With r2SCAN+rVV10, we obtain for the tantalum telluride Ta3Te4 in P6_3/m, hexagonal a mean atomic volume of 25.7 Å³/atom.
Calculations on Br3 F1 in Cm, monoclinic with r2SCAN+rVV10 yield a mean atomic volume of 26.4 Å³/atom.
Calculations on the sodium aluminum arsenide Na3AlAs2 in Ibam, orthorhombic with r2SCAN+rVV10 yield a mean atomic volume of 23.6 Å³/atom.
Calculations on the zinc tin sulfide ZnSnS3 in R3m, rhombohedral with r2SCAN+rVV10 yield a crystallographic density Dx of 4.32 g/cm3, an energy relative to competing phases of 102 meV atom⁻¹ and a cohesive energy (E_coh) of 3.48 eV/atom.
With HSE06 hybrid DFT, we obtain for K2(N3)I in P4/mbm a computed electronic band gap of 5.08 eV.
With r2SCAN+rVV10, we obtain for F6 H3 N1 in R3, rhombohedral a mean atomic volume of 10.7 Å³/atom.
With PBEsol with the coupling to phonons, we obtain for intermetallic La3NiPd4 in P-6, hexagonal a Sommerfeld constant γ of 11.21 mJ/(mol K²).
With r2SCAN meta-GGA, we obtain for RbZn(NO2)3 in R3 a mean atomic volume of 12.5 Å³/atom.
Calculations on NbOBr2 in P2 (gap: HSE06, wavelength: 589, thickness: 500) with an independent-particle absorption spectrum (r2SCAN, shifted to HSE06's gap) yield a computed blueshift of the optical absorption onset from the electronic band gap of 0.41 eV, a 589 nm refractive index of 2.48 and a birefringence Δn at 589 nm of 0.643.
Calculations on Ge1 O4 W1 in Pmmn, orthorhombic with r2SCAN+D4 yield an energy cost of exfoliation per unit area (ΔE_exf) of 17.7 meV Å⁻².
Calculations on the tantalum vanadium hydride TaVH3 in P4/nmm, tetragonal (compare: mixture) with RPBE yield a bandgap computed using the RPBE functional of 0.00 eV.
With HSE06 hybrid DFT, we obtain for beryllium arsenide in I-42d, tetragonal a computed minimum vertical gap between the valence and conduction bands of 1.12 eV.